Simulation summary

At the r2SCAN meta-GGA level, YbPdIn4 in Cmcm shows a reflectance at 450 nm of 66 %, a reflectance at 550 nm of 68 %, a reflectance at 633 nm of 68 % and a reflectance at 650 nm of 68 %.
According to r2SCAN meta-GGA, MgHfZr2 in R3m has a reflectance at 450 nm of 53 %, a reflectance at 550 nm of 61 %, a reflectance at 633 nm of 62 % and a reflectance at 650 nm of 61 %.